[r²SCAN] ZnBe4O5 (space group P2_1): shear modulus = 126 GPa, Young's modulus = 314 GPa
[Meep, on r2SCAN+rVV10] VWReB6 (space group R-3m): wire-grid extinction ratio at 248 nm = 40.1 dB, wire-grid transmittance at 248 nm = 41 %
[HSE06] LuBeAsTe (space group P3m1): calculated least direct gap = 1.72 eV
[derived from displacements and Berry phases for the dielectric response (r2SCAN+U)] CuZnTiO4 (space group Imma): lowest polar vibration = 82 cm⁻¹